Simulation summary

1. ZnCd₃O₄ (#8): DFT-LDA mean O-site bond distance (CN = 4) 2.118 Å